First-principles data

cubic copper in Fm$\bar{3}$m, (100) cleavage with Ag replacing Cu atoms at the fracture plane, Γ_Ag = 3.92 nm⁻² (1 per 4 primitive 2D cells), cell charge q = 0, cleaved between atomic planes spaced by 1.79 Å | r²SCAN+rVV10 on r²SCAN geometries (remark: not checked against measurements) | ideal work of separation to form two relaxed surfaces: 3.65 J/m^2